crystal & case & functional & remark & result \\
\hline
gaseous TiCp2Me2 & name: bis(cyclopentadienyl)dimethyltitanium & binary-encounter-Bethe (BEB) theory on G0W0 levels//ωB97X-D3(BJ) & not checked against measurements & peak electron-impact total ionization cross section (TICS) 35.9 Å²; electron kinetic energy at the ionisation cross-section peak (E$_{peak}$) 70 eV \\
gaseous RhCl(OH) & name: chloro(hydroxo)rhodium & binary-encounter-Bethe (BEB) theory on G0W0 levels//ωB97X-D3(BJ) & not checked against measurements & peak electron-impact total ionization cross section (TICS) 11.4 Å²; electron kinetic energy at the ionisation cross-section peak (E$_{peak}$) 78 eV \\
gaseous PH(NMe2) & name: (dimethylamido)hydridophosphorus & binary-encounter-Bethe (BEB) theory on Hartree-Fock orbitals with an ωB97M-V threshold & this method missed its lab check & peak electron-impact total ionization cross section (TICS) 11.7 Å² \\
gaseous Co(CO)(NO)(py) & name: carbonyl(nitrosyl)(pyridine)cobalt & binary-encounter-Bethe (BEB) theory on G0W0 levels//ωB97X-D3(BJ) & not checked against measurements; spin-contaminated & peak electron-impact total ionization cross section (TICS) 23.8 Å²; electron kinetic energy at the ionisation cross-section peak (E$_{peak}$) 88 eV \\
gaseous CoBr(CO)3 & name: bromotricarbonylcobalt & binary-encounter-Bethe (BEB) theory on G0W0 levels//ωB97X-D3(BJ) & not checked against measurements; a ground state's spin is unsure & peak electron-impact total ionization cross section (TICS) 16.3 Å²; electron kinetic energy at the ionisation cross-section peak (E$_{peak}$) 92 eV \\
gaseous CF3COF & name: trifluoroacetyl fluoride & binary-encounter-Bethe (BEB) theory on G0W0 levels//ωB97X-D3(BJ) & this method missed its lab check & peak electron-impact total ionization cross section (TICS) 8.70 Å² \\
gaseous HfCp2(NH2)2 & name: diamidobis(cyclopentadienyl)hafnium & binary-encounter-Bethe (BEB) theory on G0W0 levels//ωB97X-D3(BJ) & not checked against measurements & peak electron-impact total ionization cross section (TICS) 35.7 Å²; electron kinetic energy at the ionisation cross-section peak (E$_{peak}$) 70 eV \\
gaseous Zr(OEt)3 & name: triethoxozirconium & binary-encounter-Bethe (BEB) theory on G0W0 levels//ωB97X-D3(BJ) & not checked against measurements & peak electron-impact total ionization cross section (TICS) 28.9 Å²; electron kinetic energy at the ionisation cross-section peak (E$_{peak}$) 76 eV \\